We ran Meep, on r2SCAN with the gap of HSE06 on brookite titania and found that its flat-lens zone efficiency η under 532 nm illumination is 57 %. When cubic ScTi3N4 (#221) is calculated with PBEsol, the modulus of rigidity is 195 GPa and the elastic modulus (E) is 473 GPa. We ran r2SCAN on trigonal Na2SnNb3O9 (#158) and found that its enthalpy of formation is -2.52 eV/atom. When hexagonal K2Pb3ThF12 (#174) (element: F) is calculated with PET-MAD, harmonic, on a structure that the potential relaxed and DFT didn't, the frequency of the softest zone-centre optic mode with a machine-learning interatomic potential (negative when imaginary) is 30 cm^-1, the ML-potential frequency of the top Gamma-point phonon excluding the LO shift is 447 cm^-1, the minimum phonon frequency over cell-doubling q-points with a machine-learned interatomic potential (negative values denote imaginary frequencies) is 27 cm^-1, the wavenumber of the largest imaginary mode from a machine-learned force field (written as negative, 0 if absent) is 0 cm^-1, the highest phonon frequency from a machine-learned interatomic potential is 455 cm^-1 and the average phonon frequency from a machine-learning interatomic potential is 183 cm^-1.